{"formula": "amorphous InGaZnO4 (cooled at 270 K/ps)", "case": "Zn atom (bonded to 4 O; to 5 O without the defect; 2.23 Å from the defect) at an O vacancy holding one H (charge +1; as H on metal; the missing O was bonded to 2 In, 1 Ga and 1 Zn; nearest metals Ga at 1.8 Å, Zn at 2.2 Å, In at 2.6 Å, In at 2.8 Å and Ga at 3.3 Å)", "xc": "DFT (r2SCAN)", "remark": "not checked against measurements; a learned potential made the glass; without the cell's charged background, about 0.2 eV higher per unit of positive charge; with the core hole its sign may differ", "initial-state chemical shift of the Zn 1s binding energy from its mean in the defect-free film [eV]": 0.40, "defect-induced initial-state shift in the Zn 1s binding energy of the same atom [eV]": 0.06}